PBEsol ΔSCF on r2SCAN+rVV10 geometries run on HfO2(-111) (monoclinic, clean surface), surface Hf atom (bonded to 6 O, and to N of the adsorbate; 0.8 Å below the adsorbate-free surface's top heavy atom) beside the adsorbed product of the step SiH2(NEt2)2 → SiH2(NEt2)* + NEt2*, surface coverage 0.76 nm⁻² (remark: its lab check passed, but had no case like this; the product may have lower forms; less sure for a transition metal in a compound) finished: Hf 4f7/2 binding energy shift relative to the substrate peak = -0.34 eV